{"formula": "LuPdIn", "sg": "P-62m, no. 189", "xc": "LAK", "remark": "not checked against measurements", "Sharvin conductance per unit area through the (0001) plane [×10¹⁵ S/m²]": 0.627, "Sharvin conductance per unit area through the (10-10) plane [×10¹⁵ S/m²]": 0.338, "Sharvin conductance per unit area through the (11-20) plane [×10¹⁵ S/m²]": 0.348, "Sharvin conductance per unit area through the (10-11) plane [×10¹⁵ S/m²]": 0.610, "orientation-averaged ballistic conductance per unit area [×10¹⁵ S/m²]": 0.484}
{"formula": "LuNiB4", "sg": "Pbam", "case": "r2SCAN structure, axes c < a < b", "xc": "r2SCAN", "Sharvin conductance per unit area through the (001) plane [×10¹⁵ S/m²]": 0.587, "Sharvin conductance per unit area through the (100) plane [×10¹⁵ S/m²]": 0.413, "Sharvin conductance per unit area through the (010) plane [×10¹⁵ S/m²]": 0.299, "Sharvin conductance per unit area through the (110) plane [×10¹⁵ S/m²]": 0.384, "Sharvin conductance per unit area through the (101) plane [×10¹⁵ S/m²]": 0.552, "Sharvin conductance per unit area through the (011) plane [×10¹⁵ S/m²]": 0.573}